Calculations on Rh(111) on Ca-ended CaSnO3(010) (orthorhombic perovskite structure) with r²SCAN+rVV10 yield an interface distance d_int of 2.32 angstrom.
Calculations on the magnesium oxide (110)–tin(100) interface with r²SCAN+rVV10 yield an interface distance d_int of 2.47 angstrom.
With r²SCAN+rVV10, we obtain for Y(0001) on SiC(110) (zinc blende structure) an interface distance d_int of 1.97 angstrom.
With r²SCAN+rVV10, we obtain for Ag(111) on Li3PO4(110) (lithiophosphate structure) an interface distance d_int of 2.52 angstrom.